Formula, Symmetry, System, Method, Remark, Result
tetragonal SnHgSTe, "P4/mmm, #123", -, DFT-r2SCAN, -, density of states within about 0.2 eV of the Fermi level 0.241 states/eV per atom; mean Fermi velocity 8.025 10⁵ m/s
TiNbO4, I-4m2, -, DFT-PBEsol, -, volume 12 Å³ per atom
V2MoS6, -, "sheet, on the lattice of W2MoS6", DFT-PBEsol, -, work function 5.9 eV
hexagonal La8Te, "P-62m, #189", ε_biax = +1.5% in the (11-20) plane, DFT-PBEsol, -, strain normal to the (11-20) plane -1.352 %
tetragonal CeAsP, "P4/nmm, #129", -, MACE-MPA-0 (machine-learned potential), without LO-TO splitting, highest zone-center phonon 226 cm⁻¹
orthorhombic Ga2InN3, "Cmc2_1, #36", uniaxial strain ε = -1% along [100], DFT-PBEsol, -, longest distance from Ga to its first shell of neighbours 1.974 Å
In3Ga2As5, R3m, -0.8% biaxial strain in the (11-20) plane, DFT-r2SCAN, -, lattice constant c 51.12 Å; density 5.499 g/cm³; mean distance to the nearest neighbour 2.516 Å; shortest distance from In to its first shell of neighbours 2.591 Å; longest distance from In to its first shell of neighbours 2.631 Å; strain normal to the (11-20) plane 0.534 %
trigonal ZnPbSSe, "P3m1, #156", -, PET-MAD-S 1.6 (machine-learned potential), -, volume 28 Å³ per atom